Calculated properties

1. an O vacancy with added H and F near the interface of monoclinic HfO2(001) on amorphous SiO2, 0.2 Å into the monoclinic HfO2 from interface 1: r²SCAN (remark: one site in one model; a metastable level in HSE06; includes a wider rearrangement of the stack; the same calculation in HSE06 missed its lab check) E(+2/+1) − E_v, m-HfO2 4.01 eV, E(-1/-2) − E_v, m-HfO2 4.36 eV